Calculated properties

We ran DFT (PBEsol) on an isolated Rh adatom on Rh(111) with in-surface Cu at a concentration of 1/4 ML (remark: the added element's arrangement is assumed) and found that its distance to the nearest Rh atom (at the easiest hop's saddle) is 2.36 Å, its height above the clean surface's outermost atom (at the easiest hop's saddle) is 1.73 Å, its Bader charge (at the easiest hop's saddle) is -0.04 e and its magnitude of its Hirshfeld spin moment (at the easiest hop's saddle) is 0.11 μB.